First-principles data

PET-OMAD-S (machine-learned potential) predicts that defect chalcopyrite CdIn<sub>2</sub>Te<sub>4</sub> has a shear modulus (Hill average) of 13.63 GPa, a Young's modulus (Hill average) of 34.54 GPa, an elastic constant C11 of 35.45 GPa, an elastic constant C12 of 18.37 GPa, an elastic constant C13 of 19.86 GPa and an elastic constant C33 of 35.71 GPa.

PET-OMAD-S (machine-learned potential) predicts that tetragonal hafnium tin selenide HfSnSe<sub>4</sub> [No. 82] has a shear modulus (Hill average) of 7.24 GPa, a Young's modulus (Hill average) of 18.22 GPa, an elastic constant C11 of 19.64 GPa, an elastic constant C12 of 3.59 GPa, an elastic constant C13 of 13.31 GPa and an elastic constant C33 of 24.86 GPa.

PET-OMat-S (machine-learned potential) gives hexagonal silver copper antimonide AgCu<sub>2</sub>Sb [No. 187] a shear modulus (Hill average) of 10.33 GPa, a Young's modulus (Hill average) of 29.79 GPa, an elastic constant C11 of 97.06 GPa, an elastic constant C12 of 94.00 GPa, an elastic constant C13 of 66.87 GPa and an elastic constant C33 of 128.5 GPa.

GGA-PBEsol gives zinc-blende ZnS [No. 216] (-2% (001) biaxial strain) a shear modulus (Hill average) of 34.10 GPa, a Young's modulus (Hill average) of 90.36 GPa, an energy relative to the unstrained cell of 5.373 meV/atom, a Poisson's ratio (Hill average) of 0.325 and a longitudinal speed of sound in a polycrystal of 5.532 km/s. When unstrained ZnS (F-43m) is measured, the Young's modulus is 74.5 GPa (Cleartran grade). When unstrained ZnS (cubic, F-43m) is measured, the shear modulus is 33 GPa (polycrystal, 293 K). When unstrained ZnS (sphalerite, F-43m) is measured, the Poisson's ratio is 0.29 (CVD material) and the longitudinal speed of sound is 5.36 km/s.

GGA-PBEsol gives trigonal calcium beryllium arsenide CaBe<sub>2</sub>As<sub>2</sub> [No. 164] a shear modulus (Hill average) of 48.42 GPa, a Young's modulus (Hill average) of 119.5 GPa, an elastic constant C11 of 162.6 GPa, an elastic constant C12 of 32.35 GPa and an elastic constant C13 of 34.57 GPa.

PET-OMAD-S (machine-learned potential) predicts that rock-salt RbF [No. 225] has a shear modulus (Hill average) of 14.91 GPa, a Young's modulus (Hill average) of 38.10 GPa, an elastic constant C11 of 58.90 GPa, an elastic constant C12 of 13.38 GPa, an elastic constant C44 of 11.16 GPa and a highest zone-centre vibration of the computed cell of 181.5 cm⁻¹. Experimentally, RbF (Fm-3m) has a shear modulus of 13 GPa (rocksalt), a Young's modulus of 33.35 GPa (NaCl structure, polycrystal, 298 K, Voigt-Reuss-Hill average of single-crystal constants, from single-crystal elastic constants), a C11 of 57 GPa (rock salt, single crystal), a C12 of 13.95 GPa (NaCl structure, single crystal, 298 K, adiabatic, ultrasonic) and a C44 of 9.6 GPa (rocksalt, low-temperature limit).

GGA-PBEsol gives tetragonal barium copper selenide BaCu<sub>2</sub>Se<sub>2</sub> [No. 139] a shear modulus (Hill average) of 24.74 GPa, a Young's modulus (Hill average) of 65.92 GPa, an elastic constant C11 of 121.8 GPa, an elastic constant C12 of 26.54 GPa and an elastic constant C13 of 47.26 GPa.

PET-OMAD-S (machine-learned potential) predicts that anti-CdI2-type Ta<sub>2</sub>C (under 9 GPa pressure) has a shear modulus (Hill average) of 122.9 GPa, a Young's modulus (Hill average) of 320.7 GPa, an elastic constant C11 of 484.7 GPa, an elastic constant C12 of 143.4 GPa, an elastic constant C13 of 180.7 GPa and an elastic constant C33 of 484.5 GPa.

GGA-PBEsol gives rock-salt RbCl [No. 225] a shear modulus (Hill average) of 8.41 GPa, a Young's modulus (Hill average) of 21.59 GPa, an elastic constant C11 of 39.09 GPa, an elastic constant C12 of 5.39 GPa and an elastic constant C44 of 5.07 GPa. Measurements on it find a shear modulus of 7.73 GPa (rock salt, 300 K, Hill average from single-crystal stiffnesses, ultrasonic pulse), a Young's modulus of 19 GPa (polycrystal, 298 K), a C11 of 36.45 GPa (rock salt, single crystal), a C12 of 6.3 GPa (rocksalt) and a C44 of 4.7 GPa (rock salt, single crystal).

PET-OMAD-S (machine-learned potential) predicts that cubic intermetallic Ag<sub>3</sub>Pb [No. 221] has a shear modulus (Hill average) of 17.92 GPa, a Young's modulus (Hill average) of 49.90 GPa, a highest zone-centre vibration of the computed cell of 125.8 cm⁻¹, an energy of mixing from Pb and Ag in the Fm-3m structure of 96.51 meV/atom, a Poisson's ratio (Hill average) of 0.392 and a longitudinal speed of sound in a polycrystal of 2.976 km/s.

GGA-PBEsol gives KH [Fm-3m] a shear modulus (Hill average) of 11.47 GPa, a Young's modulus (Hill average) of 27.58 GPa, an elastic constant C12 of 6.19 GPa, an elastic constant C44 of 10.10 GPa, a highest zone-centre vibration of the computed cell of 659.4 cm⁻¹ and a Poisson's ratio (Hill average) of 0.202.

GGA-PBEsol gives orthorhombic titanium platinum silicide TiPtSi [No. 62] a shear modulus (Hill average) of 104.9 GPa, a Young's modulus (Hill average) of 269.1 GPa, a Poisson's ratio (Hill average) of 0.282, a longitudinal speed of sound in a polycrystal of 5.790 km/s, a transverse speed of sound in a polycrystal of 3.189 km/s and an elastic Debye temperature of 433.5 K.

PET-MAD-S 1.6 (machine-learned potential) gives orthorhombic titanium niobium vanadium nitride Ti<sub>2</sub>NbVN<sub>4</sub> [No. 65] a shear modulus (Hill average) of 127.7 GPa, a Young's modulus (Hill average) of 331.5 GPa, a Poisson's ratio (Hill average) of 0.298, a longitudinal speed of sound in a polycrystal of 8.328 km/s, a transverse speed of sound in a polycrystal of 4.467 km/s and an elastic Debye temperature of 699.1 K.

GGA-PBEsol predicts that rutile MgF<sub>2</sub> has a shear modulus (Hill average) of 51.70 GPa, a Young's modulus (Hill average) of 132.6 GPa, an elastic constant C11 of 136.9 GPa, an elastic constant C12 of 92.01 GPa, an elastic constant C13 of 64.34 GPa and an elastic constant C33 of 201.1 GPa. Experimentally, it has a shear modulus of 55.06 GPa (rutile, polycrystal, 298 K, ultrasonic pulse), a Young's modulus of 139 GPa, a C11 of 140 GPa (single crystal, at 273 or 293 K), a C12 of 89.5 GPa (sellaite, single crystal), a C13 of 62.9 GPa (sellaite, single crystal) and a C33 of 199 GPa (tetragonal, single crystal, 298 K).

PET-OMAD-S (machine-learned potential) gives cubic SrF<sub>2</sub> (under 12 GPa pressure) a shear modulus (Hill average) of 40.08 GPa, a Young's modulus (Hill average) of 108.8 GPa, an elastic constant C11 of 182.2 GPa, an elastic constant C12 of 99.04 GPa, an elastic constant C44 of 39.09 GPa and a Poisson's ratio (Hill average) of 0.357. Experiment gives SrF2 (CaF2 type, Fm-3m) at ambient pressure a C44 of 31.3 GPa (single crystal, 298 K). Experiment gives SrF2 (Fm-3m) at ambient pressure a shear modulus of 34.6 GPa (300 K, Hill average of single-crystal elastic constants) and a Young's modulus of 88 GPa (298 K). Experiment gives SrF2 (cubic, Fm-3m) at ambient pressure a Poisson's ratio of 0.29 (293 K, polycrystal average from single-crystal data). Experiment gives SrF2 (fluorite, Fm-3m) at ambient pressure a C11 of 123.5 GPa (single crystal, 300 K, ultrasonic) and a C12 of 43.05 GPa (single crystal, 300 K, ultrasonic).

PET-OMAD-S (machine-learned potential) gives cubic intermetallic TiNi<sub>2</sub>Sn [No. 225] (under 8 GPa pressure) a shear modulus (Hill average) of 47.45 GPa, a Young's modulus (Hill average) of 131.7 GPa, an elastic constant C11 of 220.0 GPa, an elastic constant C12 of 184.5 GPa, an elastic constant C44 of 89.36 GPa and a Poisson's ratio (Hill average) of 0.388.